At the r2SCAN+rVV10 level, Se10 Ta4 W1 (Cm, no. 8) shows a 5d-projected local density of states at the Fermi level per eV per tantalum atom of 0.48, a 5d-projected local density of states at the Fermi level per eV per tungsten atom of 0.23 and a 4p-projected local density of states at the Fermi level per eV per selenium atom of 0.066.
According to r²SCAN, La2Ir2Si2C (C2/m) has a 5d-projected local density of states at the Fermi level per eV per lanthanum atom of 0.74, a 4f-projected local density of states at the Fermi level per eV per lanthanum atom of 0.14, a 5d-projected local density of states at the Fermi level per eV per iridium atom of 0.43, a 3p-projected local density of states at the Fermi level per eV per silicon atom of 0.26 and a 2p-projected local density of states at the Fermi level per eV per carbon atom of 0.26.
At the r²SCAN level, Ir1 Sr4 (I41/amd, no. 141) shows a 4d-projected local density of states at the Fermi level per eV per strontium atom of 0.53 and a 5d-projected local density of states at the Fermi level per eV per iridium atom of 0.22.
According to r²SCAN, Fe2 Ir1 Ni1 (Cmmm, no. 65) has a 3d-projected local density of states at the Fermi level per eV per iron atom of 0.58, a 3d-projected local density of states at the Fermi level per eV per nickel atom of 0.69 and a 5d-projected local density of states at the Fermi level per eV per iridium atom of 0.31.